HSE06 run on YAgTe2 (P-421m), temperature: 300 finished: lattice thermal conductivity in its best direction at 300 K by the Boltzmann equation in HSE06 = 1.13 W/(m K), mean lattice thermal conductivity with one isotope of each element at 300 K by the Boltzmann equation in HSE06 = 1.13 W/(m K), share of the heat-carrying phonons' scattering that is by four-phonon collisions at 300 K by the Boltzmann equation in HSE06 = 11.9 %, free path beyond which half of the heat is carried at 300 K by the Boltzmann equation in HSE06 = 21.1 nm, lattice thermal conductivity along a at 300 K by the Boltzmann equation in HSE06 = 1.13 W/(m K), lattice thermal conductivity along b at 300 K by the Boltzmann equation in HSE06 = 1.13 W/(m K)
HSE06 run on tetragonal BeTe2Zn (P-4m2, tetragonal) finished: lattice thermal conductivity in its best direction at 300 K by the Boltzmann equation in HSE06 = 21.64 W/(m K)
HSE06 run on orthorhombic FeO7SbY2 (Imma, orthorhombic), temperature: 300 (remark: without scattering by spins) finished: lattice thermal conductivity in its best direction at 300 K by the Boltzmann equation in HSE06 = 2.27 W/(m K), mean lattice thermal conductivity with one isotope of each element at 300 K by the Boltzmann equation in HSE06 = 2.01 W/(m K), lattice thermal conductivity along a at 300 K by the Boltzmann equation in HSE06 = 1.90 W/(m K), lattice thermal conductivity along b at 300 K by the Boltzmann equation in HSE06 = 2.27 W/(m K), lattice thermal conductivity along c at 300 K by the Boltzmann equation in HSE06 = 1.85 W/(m K)
HSE06 run on monoclinic B2Lu2Na2O10Te (P21/c, monoclinic) finished: lattice thermal conductivity in its best direction at 300 K by the Boltzmann equation in HSE06 = 4.21 W/(m K)
HSE06 run on scheelite-type strontium tungsten oxide finished: lattice thermal conductivity in its best direction at 300 K by the Boltzmann equation in HSE06 = 2.60 W/(m K)
HSE06 run on orthorhombic Bi2O5Ti (Cmc21, orthorhombic), temperature: 300 finished: lattice thermal conductivity in its best direction at 300 K by the Boltzmann equation in HSE06 = 1.89 W/(m K), mean lattice thermal conductivity with one isotope of each element at 300 K by the Boltzmann equation in HSE06 = 1.47 W/(m K), share of the heat-carrying phonons' scattering that is by four-phonon collisions at 300 K by the Boltzmann equation in HSE06 = 21.9 %, free path beyond which half of the heat is carried at 300 K by the Boltzmann equation in HSE06 = 4.5 nm, lattice thermal conductivity along a at 300 K by the Boltzmann equation in HSE06 = 1.16 W/(m K), lattice thermal conductivity along b at 300 K by the Boltzmann equation in HSE06 = 1.36 W/(m K)
HSE06+D3 run on trigonal In2Mg2S4Se (P-3m1, trigonal), temperature: 300 finished: lattice thermal conductivity in its best direction at 300 K by the Boltzmann equation in HSE06 = 10.34 W/(m K), mean lattice thermal conductivity with one isotope of each element at 300 K by the Boltzmann equation in HSE06 = 7.70 W/(m K), share of the heat-carrying phonons' scattering that is by four-phonon collisions at 300 K by the Boltzmann equation in HSE06 = 10.9 %, free path beyond which half of the heat is carried at 300 K by the Boltzmann equation in HSE06 = 47.0 nm, lattice thermal conductivity along a at 300 K by the Boltzmann equation in HSE06 = 10.34 W/(m K), lattice thermal conductivity along b at 300 K by the Boltzmann equation in HSE06 = 10.34 W/(m K)
HSE06 run on wolframite indium orthoniobate finished: lattice thermal conductivity in its best direction at 300 K by the Boltzmann equation in HSE06 = 11.72 W/(m K)
HSE06 run on RbInTe2 (I4/mcm) finished: lattice thermal conductivity in its best direction at 300 K by the Boltzmann equation in HSE06 = 1.86 W/(m K)
HSE06 run on CsGaS2-mC16 (C2/c), temperature: 300 finished: lattice thermal conductivity in its best direction at 300 K by the Boltzmann equation in HSE06 = 3.18 W/(m K), mean lattice thermal conductivity with one isotope of each element at 300 K by the Boltzmann equation in HSE06 = 1.31 W/(m K), share of the heat-carrying phonons' scattering that is by four-phonon collisions at 300 K by the Boltzmann equation in HSE06 = 25.7 %, free path beyond which half of the heat is carried at 300 K by the Boltzmann equation in HSE06 = 6.8 nm, lattice thermal conductivity along a at 300 K by the Boltzmann equation in HSE06 = 0.72 W/(m K), lattice thermal conductivity along b at 300 K by the Boltzmann equation in HSE06 = 0.29 W/(m K)
HSE06 run on ZnAs2 (P21/c) finished: lattice thermal conductivity in its best direction at 300 K by the Boltzmann equation in HSE06 = 11.94 W/(m K)
HSE06 run on tetragonal YVO4 (yttrium vanadate) (I41/amd, tetragonal) finished: lattice thermal conductivity in its best direction at 300 K by the Boltzmann equation in HSE06 = 11.37 W/(m K)